Computed values

Within r²SCAN on HSE06 geometries, aluminum-site strontium in aluminum nitride (AlN) (charge +2, spin 3/2, about Cs symmetry, nucleus: N with 4 Al at 1.87 to 1.89 Å, 2.78 Å from the atom with the most spin) (remark: the ground state is unsure) is found to have a C$_{Q}$(¹⁴N) of 0.32 MHz and a spin density integrated over the atom's Voronoi cell of 0.081 electrons.